{"compound": "Cu", "space_group": "Fm-3m", "system": "randomly placed Re atoms on Cu sites, 2.9 per 100 lattice sites", "method": "PBEsol", "closest Re···Re contact [Å]": 2.37, "minimum Re–Cu nearest-neighbor distance [Å]": 2.50, "closest Cu···Cu contact [Å]": 2.44}
{"compound": "iridium (Ir)", "space_group": "No. 225", "system": "random substitution of iridium by rhenium, c = 12.0/100 per lattice site", "method": "PBEsol", "closest Re···Re contact [Å]": 2.66, "minimum Re–Ir nearest-neighbor distance [Å]": 2.65, "closest Ir···Ir contact [Å]": 2.66}